Calculated properties

Al4Pt4Ca3 (I-43m)
functional: r²SCAN
calculated band gap: 0.00 eV

Hf3Lu4O12 (P-1)
functional: r2SCANh
magnetic moment per atom: 0.00 μ_B/atom

zircon-type PaGeO4
functional: r²SCAN
formation energy: -2.80 eV atom⁻¹

RhTe2 (Pa-3)
functional: GGA-PBE
magnetic moment per atom: 0.00 μ_B/atom

ilmenite-type BiNaO3
functional: r2SCAN+rVV10
mass density: 6.61 g/cm³
energy relative to the most stable decomposition products: -11 meV atom⁻¹
cohesive energy: 3.77 eV atom⁻¹
observed: density = 6.5 g/cm³ (given as relative density)

Ti5Si3C (P63/mcm)
functional: GGA-PBE
formation energy: -0.83 eV atom⁻¹

AuLi2Cl3 (R-3m), compare: mixture
functional: LDA against the same mixture
LDA decomposition energy (compound minus competing-phase mixture): 48 meV atom⁻¹

Li2Mn2O5 (C2/m)
functional: r2SCAN+U
formation energy: -2.02 eV atom⁻¹